Q: What does LDA give for MoWS2Se2 (space group P-6m2, #187)?
A: The conduction-band effective mass is 0.61 mₑ.

Task: estimate the GFN1-xTB (tight binding) result for a sheet of Mo2WS6 (both in-plane lattice constants changed by +3.6%).
Answer: conduction-band effective mass 0.46 mₑ

Task: estimate the GLLB-SC result for SnSi4Ge5 (space group I-4, #82) (-1% uniaxial deformation along [100]).
Answer: conduction-band effective mass 0.27 mₑ

Task: estimate the GFN1-xTB (tight binding) result for Mo4SSe7 (space group P3m1, #156) (ε_biax = -1% in the (0001) plane) (remark: doubtful: it relaxed to a cell whose proportions differ from the given one's by over 8%).
Answer: conduction-band effective mass 0.92 mₑ

Q: What does PBE give for MoWO6 (space group Cmm2, #35) (at 9 GPa) (remark: doubtful)?
A: The conduction-band effective mass is 0.37 mₑ.

Task: estimate the PBEsol result for YAlO3 (space group Imma).
Answer: conduction-band effective mass 0.74 mₑ

Task: estimate the PBEsol result for chalcopyrite MgSiN2 (space group I-42d, #122) (+1% uniaxial deformation along [001]).
Answer: conduction-band effective mass 0.42 mₑ

Q: What does PBEsol+D3 give for SnSiC2 (space group R3m, #160)?
A: The conduction-band effective mass is 0.30 mₑ.

Q: What does PBE+D3(BJ) give for GaS (space group P63mc, #186) (remark: doubtful)?
A: The conduction-band effective mass is 0.48 mₑ.

Task: estimate the GFN1-xTB (tight binding) result for TiO2 (space group P3221, #154) (ε_biax = -2.4% in the (11-20) plane).
Answer: conduction-band effective mass 2.14 mₑ
In experiments on unstrained TiO2 (anatase, I41/amd), the electron mass is 1 m_e (smallest effective mass, slightly oxygen-deficient).

Q: What does PBEsol give for Ti3ZrSr4O12 (space group Pmmm, #47) (at 4 GPa)?
A: The conduction-band effective mass is 0.59 mₑ.

Q: What does PBEsol give for HfAl2SnO6 (space group P4/mmm, #123)?
A: The conduction-band effective mass is 0.47 mₑ.

Q: What does PBE give for AlInN2 (space group P3m1, #156) (ε_biax = +0.5% in the (0001) plane)?
A: The conduction-band effective mass is 0.13 mₑ.

Q: What does GLLB-SC give for a sheet of GeS (uniaxial strain of +1.6% in the sheet plane, transverse to the shortest primitive vector)?
A: The conduction-band effective mass is 0.20 mₑ.

Task: estimate the rev-vdW-DF2 result for Mo3WO12 (space group Pm, #6) (ε_biax = -1% in the (001) plane).
Answer: conduction-band effective mass 0.77 mₑ

Q: What does PBEsol give for a sheet of BiAsTa2O4S4 (on the lattice of BiPTa2O4S4)?
A: The conduction-band effective mass is 0.53 mₑ.

Task: estimate the r²SCAN result for zinc-blende ZnO (ε_biax = +1.5% in the (111) plane).
Answer: conduction-band effective mass 0.18 mₑ
Experiment gives unstrained ZnO (P63mc) an electron mass of 0.24 m_e (298 K).

Q: What does PBE+D3(BJ) give for Mg2GeSiO6 (space group Cc, #9) (shear strain of +3% between the [100] and [010] directions)?
A: The conduction-band effective mass is 0.43 mₑ.

Q: What does AM05 give for hexagonal GaP (ε_biax = -1.5% in the (0001) plane)?
A: The conduction-band effective mass is 0.32 mₑ.
Experiment gives GaP (F-43m) an electron mass of 0.254 m_e (n-type, cyclotron mass, B along [100], pulsed-field cyclotron resonance).

Q: What does LDA give for GaLaSrO4 (space group I4mm, #107) (uniaxially strained by +2% along [110], zero transverse strain)?
A: The conduction-band effective mass is 0.68 mₑ.

Task: estimate the PBE result for TiMg2GeO6 (space group R3, #146).
Answer: conduction-band effective mass 1.36 mₑ

Q: What does rSCAN give for ScBN2 (space group R3m)?
A: The conduction-band effective mass is 1.40 mₑ.

Task: estimate the BLYP result for Sc3AlO6 (space group R3) (remark: doubtful).
Answer: conduction-band effective mass 2.79 mₑ

Task: estimate the PBE result for In4CdMgO8 (space group F-43m, #216).
Answer: conduction-band effective mass 0.20 mₑ